At the r2SCAN+rVV10 level, hexagonal RaZrS3 (P63/mmc, hexagonal) shows a density of 5.25 g/cm³, an energy above competing phases of 52 meV/atom and a cohesive energy of 5.46 eV/atom.
According to r2SCAN meta-GGA, the (110) surface of Y3InTe6 (I41/amd) has a surface energy of 0.3 J/m2.
At the r2SCAN meta-GGA level, the orthorhombic Cu4In2Sn (110) surface (Cmcm, orthorhombic) shows a surface energy of 0.9 J/m2.
At the r2SCAN+rVV10 level, cubic SiPF7 (P213, cubic) shows a net magnetic moment of 0.0 μB/atom.
At the r2SCAN meta-GGA level, rhombohedral Ti5Ge2N8 (R-3m, rhombohedral) shows a width of the clear window above the lowest plasmon of 0.00 eV, a width of the hyperbolic range of photon energy of 0.32 eV, a chroma C* of 20, a lightness L* of 44, a redness a* of 17 and a yellowness b* of -9.
According to r2SCAN meta-GGA, rhombohedral Li2Ni9Ga6Ge2 (R-3m, rhombohedral) has a resistivity at 300 K of a square wire 8 nm wide in r2SCAN of 12.2 μΩ cm.
At the r2SCANh level, tetragonal ZnAlON (I41md, tetragonal) shows a static dielectric constant of 28.
According to Boltzmann equation in PET-OMat, on a structure that the potential relaxed and DFT didn't, Cu3FeTa3O12 (R-3) (temperature: 300) has a mean width of the phonons, as a share of their frequency, at 300 K by the Boltzmann equation in a learned potential of 1.81 %, a share of the lattice thermal conductivity that is tunnelling between modes at 300 K by the Boltzmann equation in a learned potential of 7.29 %, a share of the heat-carrying phonons' scattering that is by four-phonon collisions at 300 K by the Boltzmann equation in a learned potential of 6.2 % and a free path beyond which half of the heat is carried at 300 K by the Boltzmann equation in a learned potential of 26.8 nm.